| Formula | Space group | System | Functional | Remark | Result |
|---|---|---|---|---|---|
| trigonal CuInSb | P3m1, trigonal | in the AuInSb lattice | MS2 | - | mean density of states in a window of roughly ±0.2 eV centred on EF 0.460 states/eV per atom; mean carrier speed at the Fermi energy 9.538 10⁵ m/s |
| tetragonal LaPt2Al2 | P4/mmm, tetragonal | - | vdW-DF3-opt2 | - | mean density of states in a window of roughly ±0.2 eV centred on EF 0.617 states/eV per atom |
| AgZn2Ga | R3m | +3.38% shear strain between [1-100] and [11-20] | optB86b-vdW | - | mean density of states in a window of roughly ±0.2 eV centred on EF 0.279 states/eV per atom; mean carrier speed at the Fermi energy 9.885 10⁵ m/s |
| rhombohedral Lu2IrNi3 | R-3m, rhombohedral | in the Sc2IrNi3 lattice | LDA | - | mean density of states in a window of roughly ±0.2 eV centred on EF 0.817 states/eV per atom |
| hexagonal Nb3AsP2 | P-6m2, hexagonal | - | HSE06 | - | mean density of states in a window of roughly ±0.2 eV centred on EF 0.148 states/eV per atom; isotropic shear modulus μ (Hill approximation) 124.4 GPa; E_Hill 308.1 GPa; elastic tensor component C11 283.0 GPa; elastic tensor component C12 115.5 GPa; elastic tensor component C13 148.3 GPa |
| cubic Nb6RhGa | Pm-3, cubic | - | HSE06 | - | mean density of states in a window of roughly ±0.2 eV centred on EF 0.848 states/eV per atom |
| Ta2SiP3 | P-4m2 | - | rev-vdW-DF2 | - | mean density of states in a window of roughly ±0.2 eV centred on EF 0.233 states/eV per atom |
| orthorhombic LaPd4Pt | Cmmm, orthorhombic | - | PBEsol | - | mean density of states in a window of roughly ±0.2 eV centred on EF 0.727 states/eV per atom; isotropic shear modulus μ (Hill approximation) 61.06 GPa; E_Hill 162.6 GPa; intraband plasma frequency ωp (isotropic average) 4.429 eV; orientationally averaged ρλ figure of merit 11.10 10⁻¹⁶ Ω m²; Poisson's ratio νH in the Hill approximation 0.331 |
| tetragonal YNbGe | P4/nmm, tetragonal | - | PBEsol | doubtful: the average over energy may be far from the value at the Fermi level itself, and can even change the other way | mean density of states in a window of roughly ±0.2 eV centred on EF 1.069 states/eV per atom |
| tetragonal LaMnPb | P4/nmm, tetragonal | - | TM | not the ground state | mean density of states in a window of roughly ±0.2 eV centred on EF 0.792 states/eV per atom; spin polarization ratio near the Fermi energy -29.61 %; maximum local spin moment 3.730 μB |
| cubic RhSn2 | Fm-3m, cubic | - | HSE06 | - | mean density of states in a window of roughly ±0.2 eV centred on EF 0.316 states/eV per atom; mean carrier speed at the Fermi energy 9.899 10⁵ m/s |
| CuAl2-type In2Cu | - | - | PBEsol | - | mean density of states in a window of roughly ±0.2 eV centred on EF 0.367 states/eV per atom |
| cubic TiIr7 | Fm-3m, cubic | - | PBEsol+SOC | - | mean density of states in a window of roughly ±0.2 eV centred on EF 0.683 states/eV per atom |
| BaAs3 | C2/m | -0.8% biaxial strain in the (001) plane | LDA | - | mean density of states in a window of roughly ±0.2 eV centred on EF 0.134 states/eV per atom |
| trigonal Zr6N2O | P-31m, trigonal | - | r2SCAN+rVV10 | - | mean density of states in a window of roughly ±0.2 eV centred on EF 0.736 states/eV per atom |
| orthorhombic Al2Ru | Pmmm, orthorhombic | - | HSE06 | - | mean density of states in a window of roughly ±0.2 eV centred on EF 0.117 states/eV per atom |
| Mg2Ti3Ag | P4/mmm | - | PBEsol | doubtful: it relaxed to a cell whose proportions differ from the given one's by over 8% | mean density of states in a window of roughly ±0.2 eV centred on EF 1.104 states/eV per atom; spin polarization ratio near the Fermi energy 0.21 %; elastic tensor component C11 77.15 GPa; elastic tensor component C12 94.85 GPa; elastic tensor component C13 75.61 GPa; elastic tensor component C33 88.91 GPa |
| orthorhombic Ir2AgZn3 | Cmmm, orthorhombic | - | HSE06 | - | mean density of states in a window of roughly ±0.2 eV centred on EF 0.134 states/eV per atom |
| γ''-NbNi3 | I4/mmm, tetragonal | - | WC | - | mean density of states in a window of roughly ±0.2 eV centred on EF 0.422 states/eV per atom; mean carrier speed at the Fermi energy 3.998 10⁵ m/s |
| tetragonal Ni2CuAl | I-4m2, tetragonal | - | r2SCAN+rVV10 | - | mean density of states in a window of roughly ±0.2 eV centred on EF 0.489 states/eV per atom; mean carrier speed at the Fermi energy 4.953 10⁵ m/s; intraband plasma frequency ωp (isotropic average) 5.588 eV; ħω_p,ab 4.828 eV; Drude ħω_p (c-axis component) 6.859 eV; orientationally averaged ρλ figure of merit 8.795 10⁻¹⁶ Ω m² |
| trigonal SbB3P2As2 | P3m1, trigonal | - | LDA | - | mean density of states in a window of roughly ±0.2 eV centred on EF 0.119 states/eV per atom |
| cubic TaNiCuAl | F-43m, cubic | - | mBEEF | - | mean density of states in a window of roughly ±0.2 eV centred on EF 0.442 states/eV per atom; mean carrier speed at the Fermi energy 4.699 10⁵ m/s |
| V4WRu | Cmmm | -3% biaxial strain in the (001) plane, other dimensions held | r2SCAN | - | mean density of states in a window of roughly ±0.2 eV centred on EF 0.450 states/eV per atom; elastic strain energy 45.61 meV per atom; average in-plane normal stress (+ tensile, − compressive) -19.34 GPa |
| tetragonal LaGaAl3 | I4mm, tetragonal | - | HSE06 | - | mean density of states in a window of roughly ±0.2 eV centred on EF 0.406 states/eV per atom |